First-principles data

1. Sn2SSe2Te (space group P3m1), on the lattice of Mo2SSe2Te: LDA mean density of states in a window of roughly ±0.2 eV centred on E_F 0.507 states/eV per atom